crystal & symmetry & system & functional & exfoliation energy per unit area (HSE06+MBD) [meV/Å²] \\
\hline
SiB$_2$CS$_2$ & R3m, No. 160 & scheme: MBD, parts: layers & HSE06+MBD (on r²SCAN+rVV10's structures) & 13.5 \\